{"formula": "freestanding ZrO2 membrane with (101) faces and 3 cation layers, derived from the monoclinic P21/c polymorph", "case": "pristine surface", "xc": "PBEsol on r2SCAN+rVV10 geometries", "remark": "not checked against measurements; it may have no barrier to the lower form; only metastable", "surface energy (mean of both faces) [J/m2]": 1.82, "energy relative to the bulk monoclinic (P21/c) phase [meV per cation]": 1576.1, "magnitude of the difference between its faces' vacuum levels [eV]": 0.01}
{"formula": "freestanding HfO2 membrane with (111) faces and 5 cation layers, derived from the monoclinic P21/c polymorph", "case": "substitutional NH on O sites, 4 per side per 49 Å² cell", "xc": "r2SCAN+rVV10", "remark": "not checked against measurements", "surface energy (mean of both faces, relative to the crystal and free NH3 and H2O at 0 K) [J/m2]": 3.14, "energy relative to the bulk monoclinic (P21/c) phase and free NH3 and H2O at 0 K [meV per cation]": 951.2, "energy change from the bare film (per O replaced by NH, taking up NH3 and giving off H2O, negative if favorable) [eV]": 1.066}
{"formula": "free-standing (101) slab of tetragonal (P42/nmc) Hf0.5Zr0.5O2 with 5 cation layers", "case": "indices in the a, b, c = 3.6, 3.6, 5.2 Å setting, Hf/Zr alternating plane by plane, after adsorption of 1 NH3 per side per 45 Å² cell", "xc": "PBEsol on r2SCAN+rVV10 geometries", "remark": "not checked against measurements; it may have no barrier to the lower form; only metastable", "surface energy (mean of both faces, relative to the crystal and free NH3 at 0 K) [J/m2]": 0.76, "energy relative to the bulk monoclinic (P21/c) phase and free NH3 at 0 K [meV per cation]": 319.3, "energy change from the bare film (per NH3 taken up, negative if favorable) [eV]": -1.298}